cubic Ir1 Ti1 Zn2(110) slab (space group #216), 6.5 Å slab
functional: optB88-vdW
remark: doubtful: the cell's symmetry or starting geometry may have kept it from a lower structure
near-Fermi-level density of states (DOS, window half-width ≈ 0.2 eV): 0.847 states/eV per atom

tetragonal Cu1 Pt2 Zn1 (space group #139), neutral zinc on the platinum site (Zn_Pt), 32-atom simulation cell
functional: HSE06
near-Fermi-level density of states (DOS, window half-width ≈ 0.4 eV): 0.242 states/eV per atom

hexagonal As1 Hf2(101̄0) slab (space group #189), 12.5 Å slab
functional: HSE12
vacuum work function: 3.95 eV

Ga2NP (space group Cm), (010) surface, 3.5 Å film
functional: r²SCAN+rVV10
VBM depth below vacuum: 5.91 eV

tetragonal Au1 Ga3 Ni4 (space group #123)
functional: r²SCAN
near-Fermi-level density of states (DOS, window half-width ≈ 0.4 eV): 0.480 states/eV per atom

CuIn2Sn2 (space group C2/c)
functional: HSE06
remark: doubtful: it includes the strain energy of another functional's geometry
formation energy from the elements: 0.03 eV atom⁻¹

CdCl2 (space group R-3m), sheet, 1 layer
functional: vdW-DF-cx
E_vac − E_CBM: 4.08 eV

hexagonal Co3 Ti1(0001) slab (space group #194), 14.4 Å slab
functional: PBEsol
vacuum work function: 4.86 eV

orthorhombic Cl3 Cs1 K2(010) slab (space group #71), 6.6 Å slab
functional: vdW-DF-C09
VBM depth below vacuum: 5.65 eV

tetragonal ordered Ba₀.₂₅Ca₀.₇₅Se(110) slab (space group #123), 9.2 Å slab
functional: PBEsol
E_surf: 0.33 J m-2

rhombohedral Mn1 Pd1 S2(112̄0) slab (space group #166), 7.8 Å slab
functional: PBEsol
near-Fermi-level density of states (DOS, window half-width ≈ 0.2 eV): 0.477 states/eV per atom
spin polarisation in the vicinity of the Fermi level: -21.49 %
maximum atom-resolved spin moment: 2.389 Bohr magnetons

cubic Pu1 Ru2 (space group #227), neutral ruthenium on the plutonium site (Ru_Pu), Ru-rich environment, 24 atoms per supercell
functional: r²SCAN
remark: doubtful: it includes the strain energy of another functional's geometry
E_form: 1.84 eV

monoclinic Ga5 In1 Sb6 (space group #3), tin at the gallium position (Sn_Ga) (site 2 of 3), sublattice concentration 1/10
functional: TM
remark: doubtful: it includes the strain energy of another functional's geometry
energy of substitution: 0.71 eV

Ag1 Nb1 Zr2, (110)-oriented film, thickness ≈ 7 Å, Li substituted for the outermost Ag
functional: HSE06
calculated energy band gap: 0.00 eV

trigonal Mg1 Pb2 Se3(101̄0) slab (space group #164), 7.2 Å slab
functional: r²SCAN
VBM depth below vacuum: 4.99 eV

orthorhombic Al1 La1 Zn1 (space group #62)
functional: vdW-DF3-opt1
near-Fermi-level density of states (DOS, window half-width ≈ 0.4 eV): 0.591 states/eV per atom